DFT results

Compound	Symmetry	Case	Method	Remark	Result
Na2CsH3	#71	Ca at the Na position (Ca_Na), 1/18 substitution	PET-OMat-S (machine-learned potential)	-	energy of substitution -0.54 eV
Ta2Hf2SSe7	#156	neutral Ta self-interstitial (Ta_i), 36-atom supercell	optB86b-vdW	-	electronic DOS in a window of about ±0.4 eV centered on the Fermi energy 0.484 states/eV per atom
PtRh3	#194	(0001) facet, 8.8 Å slab	r2SCAN+SOC	-	electronic DOS in a window of about ±0.2 eV centered on the Fermi energy 1.932 states/eV per atom
CaMg3Ti4O12	Pm	-	r²SCAN	-	atomic volume 10.2 Å³/atom
TlYGeBr6	#149	(11-20) facet, 3.6 Å slab	LDA	doubtful: the cell's symmetry or starting geometry may have kept it from a lower structure	ionisation energy 6.84 eV
Si4As3NO2	#1	-	B3LYP	-	calculated energy gap 2.55 eV
CoIr3Si2	#26	(110) facet, 3.5 Å slab	PBEsol	-	surface formation energy 2.62 J/m²
Ni2SrGe	#166	(11-20) facet, 8.2 Å slab	MS-B86bl	doubtful: it includes the strain energy of another functional's geometry	surface formation energy 1.16 J/m²
IrPdTe3	#36	(010) facet, 10.4 Å slab	LDA	-	electronic DOS in a window of about ±0.2 eV centered on the Fermi energy 0.686 states/eV per atom
AlMn4Hf	#216	Fe at the Mn position (Fe_Mn), 1/16 substitution	r²SCAN	doubtful: the cells may be in different spin or electronic states, so their differences needn't come from the stated change	energy of substitution -3.27 eV
Sn2AuNi2	#156	(11-20) facet, 8.5 Å slab	LDA	-	E_vac − EF 4.67 eV
C15 Cr2Nb	-	-	LDA	-	electronic DOS in a window of about ±0.4 eV centered on the Fermi energy 1.172 states/eV per atom
rock-salt SnTe	Fm-3m	Mo substituting for Sn, 1 in 16	r²SCAN	-	lattice constant a 6.335 Å; average of the 6 shortest interatomic distances from the doping site 2.974 Å; relative change in mean atomic volume -1.679 %
Ge8SSe5Te2	#6	Sb at the Ge position (Sb_Ge) (site 6 of 8), 1/16 substitution	rVV10	-	calculated maximum gap around the Fermi energy 0.435 eV; calculated E_LUMO − E_HOMO 0.000 eV
GaCuSiSe4	#82	Cd at the Ga position (Cd_Ga), 1/5 substitution	r²SCAN	-	energy of substitution 0.85 eV
Bi2Sb3GaTe9	#8	2D form, layer count 1	r2SCAN+D3(BJ)	doubtful	ionisation energy 5.16 eV